Computed values

formula; space group; method; remark; result
triclinic Tl2CoNp3O12; P-1, no. 2; r2SCAN+U; -; magnetic moment at the Co site 2.88 μ_B
monoclinic TlSn5Br12; C2/m, no. 12; r2SCAN+rVV10; -; "mean net atomic charge of Tl from Bader analysis 0.68 e; mean net atomic charge of Sn from Bader analysis 1.23 e; mean net atomic charge of Br from Bader analysis -0.57 e"
FrK2Ag3P2; R-3m; r2SCAN+rVV10; -; effective mass of electrons 0.28 m_0
SrAuTeO6; C2; DFT (r2SCAN); -; "hole effective mass along b 15 m_0; hole effective mass at 19 degrees from the crystallographic a direction 23 m_0; hole effective mass at 19° from the normal to the ab plane 48 m_0"
monoclinic MnP4O11; P21/c, no. 14; r2SCAN+U shifted to the HSE06 gap; -; "n(0) 1.55; high-frequency dielectric constant ε∞ 2.41; index of refraction at 589 nm 1.57; long-wavelength birefringence 0.025; refractive-index anisotropy at 589 nm 0.026; νd 73"
cubic Sc2FeCu; Fm-3m, no. 225; DFT (r2SCAN); -; formation energy from the elements -0.05 eV/atom
monoclinic ZnCoF4; P21/c, no. 14; r2SCAN+U; -; "zinc electric field gradient (Vzz) 2.10 ×10²¹ V/m²; Zn quadrupolar asymmetry parameter ηQ 0.24; absolute value of the nuclear quadrupole coupling constant of zinc 6.20 MHz; highest-frequency Zn NQR line 1.84 MHz; cobalt electric field gradient (Vzz) -9.74 ×10²¹ V/m²; Co quadrupolar asymmetry parameter ηQ 0.08"
monoclinic U3HfZr2N6; C2/m, no. 12; DFT (r2SCAN); -; "U spin moment magnitude (with SOC) 1.52 μ_B; total spin magnetization with SOC 6.02 μB per formula unit"
Ca2Mo3O8; P-1; r2SCAN+U shifted to the HSE06 gap; -; "n(0) 2.17; high-frequency dielectric constant ε∞ 4.72; index of refraction at 589 nm 2.34; long-wavelength birefringence 0.270; refractive-index anisotropy at 589 nm 0.554; direct absorption edge (α = 1 μm⁻¹) 1.94 eV"
hexagonal Ta2Fe3Ir; P63/mmc, no. 194; DFT (r2SCAN); -; "tantalum electric field gradient (Vzz) 5.82 ×10²¹ V/m²; Ta quadrupolar asymmetry parameter ηQ 0.00; absolute value of the nuclear quadrupole coupling constant of tantalum 446 MHz; highest-frequency Ta NQR line 95.7 MHz; iron electric field gradient (Vzz) 3.65 ×10²¹ V/m²; Fe quadrupolar asymmetry parameter ηQ 0.60"
rhombohedral K5AlGe8; R-3m, no. 166; hybrid DFT (HSE06); -; calculated bandgap energy 1.62 eV
rhombohedral Mg2ScCr3S8; R-3m, no. 166; DFT (r2SCAN); -; "mean Mg Bader volume 6.4 Å3; mean Sc Bader volume 9.8 Å3; mean Cr Bader volume 9.9 Å3; mean S Bader volume 27.6 Å3"
MgCu2-type ScFe2; -; DFT (r2SCAN); metallic, and in good metals electrons carry most of the heat; "carrier thermal conductivity LσT at room temperature calculated with PBEsol 35 W/m·K; bulk/shear modulus ratio 1.73; longitudinal wave speed cL 5.79 km/s; transverse speed of sound 3.31 km/s; Debye-averaged speed of sound 3.68 km/s; Debye temp. 448 K; κph,min 1.2 W/m·K"
Li2NiO2; Immm; r2SCAN+U shifted to the HSE06 gap; -; "a-axis refractive index at 589 nm 2.08; refractive index nb at 589 nm 1.89; c-axis refractive index at 589 nm 1.99"
tetragonal SrAu2GaSn; P4/nmm, no. 129; DFT (r2SCAN); -; "L* value 84; redness (a*) -2; b* (CIELAB color) 11; CIELAB chroma C* 11"
trigonal Tl3YAs2O6; P-3m1, no. 164; DFT (r2SCAN); -; "shortest As–O bond length 1.77 Å; shortest Y–O bond length 2.26 Å; shortest Tl–O bond length 2.97 Å"